compound  symmetry  method  lowest optical phonon frequency at Γ (imaginary shown as negative) [cm⁻¹]
Ce2Ir3PdSi4  P-4m2  PBEsol  72.31
FrK2Ag3Sb2  R-3m  r2SCAN  41.22